DFT results

r²SCAN with independent particles and HSE06's gap, at 365 nm run on alpha-BiNbO₄, gap: HSE06, wavelength: 365, thickness: 500 finished: refractive index at 365 nm, if that lies below the direct gap = 2.49, birefringence at 365 nm, if that lies below the direct gap = 0.051